| Formula | System | Method | Total net spin on aluminum atoms [electrons] | Total net spin on iron atoms [electrons] | Total net spin on oxygen atoms [electrons] |
|---|---|---|---|---|---|
| alpha-aluminum(III) oxide | substitutional Fe on the Al site (FeAl), charge -1, spin 2, about C1 symmetry | r2SCAN on HSE06 geometries | 0.01 | 3.61 | 0.38 |